First-principles data

Formula & Symmetry & System & Functional & Theoretical E$_g$ [eV] \\
\hline
Ga$_2$NAs & R3m, rhombohedral & [11$\bar{2}$0]–[0001] shear strain: +1.5% & GGA-PBEsol & 0.00 \\